{"formula": "Li2CoGeS4", "sg": "Pc", "case": "Te substituting for S (site 1 of 4), 1 out of 16", "xc": "optPBE-vdW", "total magnetization of the cell [μB]": 12, "maximum site-projected spin moment [μB]": 2.277}
{"formula": "BaZrPd2Sb2", "sg": "P-3m1", "xc": "WC", "remark": "doubtful: it includes the strain energy of another functional's geometry", "E_form [eV per atom]": -0.91}
{"formula": "Fr2TlRhF6(110)", "sg": "Fm-3m", "case": "slab thickness = 6.5 Å", "xc": "TM", "E_vac − E_VBM [eV]": 4.46}
{"formula": "ordered Mg0.4Cd0.6S", "sg": "R-3m", "xc": "hybrid DFT (HSE06)", "calculated energy band gap [eV]": 2.05}
{"formula": "MgPbS2(11-20)", "sg": "R-3m", "case": "slab thickness = 5.8 Å", "xc": "N12", "EA [eV]": 3.57}
{"formula": "CdHg2Zn2S5", "sg": "R3m", "xc": "Stillinger-Weber (force field)", "Voigt–Reuss–Hill shear modulus [GPa]": 31.42, "Young's modulus E in the Hill approximation [GPa]": 83.45, "elastic stiffness c11 [GPa]": 128.1, "elastic stiffness c12 [GPa]": 59.32, "elastic stiffness c13 [GPa]": 55.89, "elastic stiffness c33 [GPa]": 128.9}
{"formula": "FeCo4Ni(11-20)", "sg": "P3m1", "case": "slab thickness = 4.9 Å", "xc": "DFT (r2SCAN)", "remark": "doubtful: the cells may differ in a second way, such as a distortion that only some of them made, so their differences needn't come from the stated change", "avg. NN distance r_NN [Å]": 2.369, "geometric slab thickness excluding atomic radii [Å]": 3.895}
{"formula": "InAl2BP4", "sg": "Pm", "case": "Sn substituting for P (site 4 of 4), 1 in 16", "xc": "TM", "remark": "doubtful: it includes the strain energy of another functional's geometry", "substitutional energy [eV]": 0.67}
{"formula": "RuIn2", "sg": "P4/mmm", "case": "neutral In-site vacancy, In-rich limit, 24-atom supercell", "xc": "r²SCAN+D3(BJ)", "formation energy E_f [eV]": 2.42}
{"formula": "Li4AgCu", "sg": "Amm2", "xc": "AM05", "remark": "doubtful: it includes the strain energy of another functional's geometry", "ΔH_mix relative to Ag5Cu (Amm2) and Li5Cu (Amm2) [meV/atom]": -88.70}
{"formula": "TiNb3Co8", "sg": "P3m1", "case": "neutral Co-site vacancy (site 2 of 4), 36-atom cell, μ_i = μ_i(pure element)", "xc": "DFT-PBEsol", "formation energy E_f [eV]": 2.31}
{"formula": "Cs2NaVCl6", "sg": "Fm-3m", "case": "Te substituting for Cl, x_Te = 16.7%", "xc": "DFT (LDA)", "density of states within about 0.4 eV of the Fermi energy [states/eV per atom]": 0.346, "spin polarization ratio near the Fermi energy [%]": 97.14, "total magnetization of the cell [μB]": 1, "maximum site-projected spin moment [μB]": 1.268}
{"formula": "Pt3Ni", "sg": "R-3m", "case": "(11-20) surface, 5.4 Å film", "xc": "DFT (r2SCAN)", "density of states within about 0.2 eV of the Fermi energy [states/eV per atom]": 0.990, "spin polarization ratio near the Fermi energy [%]": -23.78, "maximum site-projected spin moment [μB]": 1.295}
{"formula": "Cd5ZnS5Se", "sg": "Cm", "case": "neutral Li interstitial defect, 36-atom cell, μ_i = μ_i(pure element)", "xc": "r²SCAN+D4", "remark": "doubtful", "formation energy E_f [eV]": 0.32}
{"formula": "CuSO4", "sg": "P-42c", "xc": "DFT-PBEsol", "unit-cell parameter a [Å]": 4.695, "lattice parameter c [Å]": 7.170}
{"formula": "SrAuO2", "sg": "R-3m", "xc": "DFT (r2SCAN)", "volumetric mass density [g/cm³]": 6.609, "avg. NN distance r_NN [Å]": 2.061, "average bond length from Sr to its 6 closest atoms [Å]": 2.507}